{"formula": "orthorhombic AgIn2NaSe4", "sg": "Fmm2", "xc": "PET-MAD-S 1.6 (machine-learned potential)", "volume [Å³ per atom]": 29}
{"formula": "orthorhombic CaSe3Sn2", "sg": "Immm", "xc": "PET-OMat-S (machine-learned potential)", "formation energy [eV per atom]": -0.9}
{"formula": "tetragonal Eu3Mg4Sr", "sg": "P4/mmm", "xc": "DFT (PBEsol)", "bulk modulus [GPa]": 24}
{"formula": "orthorhombic Al6Mn", "case": "-1.5% axial strain in the [001] direction", "xc": "PBEsol+DMFT", "largest lasting moment of a d shell in the paramagnet [μB]": 0.225, "largest instantaneous moment of a d shell [μB]": 1.883, "mass enhancement of the quasiparticles": 1.200}
{"formula": "monoclinic S5SeW2Zr", "sg": "Cm", "xc": "rev-vdW-DF2", "density of states within about 0.2 eV of the Fermi level [states/eV per atom]": 0.605}
{"formula": "SnZn7S7Se", "sg": "P3m1", "xc": "PET-MAD-S 1.6 (machine-learned potential)", "volume [Å³ per atom]": 21}
{"formula": "orthorhombic Al3As2BSb2", "sg": "Cmm2", "xc": "PET-OMat-S (machine-learned potential)", "bulk modulus [GPa]": 66}
{"formula": "trigonal Ba3CoLa6Ni2", "sg": "P-31m", "xc": "MACE-MPA-0 (machine-learned potential)", "volume [Å³ per atom]": 37}
{"formula": "monoclinic C6H9N3S2", "sg": "P21", "xc": "optB88-vdW", "remark": "doubtful: it includes the strain energy of another functional's geometry", "formation energy [eV per atom]": -0.1}
{"formula": "monoclinic Se5TeV3", "sg": "Cm", "case": "same cell size and shape as Ta3TeSe5", "xc": "r2SCAN+D3(BJ)", "spin polarisation near the Fermi level [%]": 68.92, "largest spin moment on one atom [μB]": 1.664}
{"formula": "monoclinic HS2Sb", "sg": "C2/m", "xc": "SCAN", "median energy of the optical transitions [eV]": 4.261}
{"formula": "cubic AsP3Rh4Ti4", "sg": "P-43m", "xc": "DFT (PBEsol)", "formation energy [eV per atom]": -1.0}
{"formula": "trigonal La3Lu2O9Y", "sg": "P3m1", "case": "ε_biax = -3% in the (10-10) plane", "xc": "DFT (PBEsol)", "electron effective mass [electron masses]": 1.64}
{"formula": "cubic Au4PdY", "sg": "F-43m", "xc": "DFT (PBEsol)", "density of states within about 0.2 eV of the Fermi level [states/eV per atom]": 0.528, "shear modulus (Hill average) [GPa]": 47.95, "Young's modulus (Hill average) [GPa]": 129.8, "energy relative to the R3m structure [meV/atom]": 60.43, "Poisson's ratio (Hill average)": 0.354, "longitudinal speed of sound in a polycrystal [km/s]": 3.806}
{"formula": "rhombohedral CSi4Sn3", "sg": "R3m", "case": "under 1 GPa pressure", "xc": "SevenNet-0 (machine-learned potential)", "volume [Å³ per atom]": 23}
{"formula": "Li12As2BiP", "sg": "Imm2", "case": "-3.6% uniaxial strain along [010]", "xc": "DFT (PBEsol)", "calculated smallest direct gap [eV]": 1.302}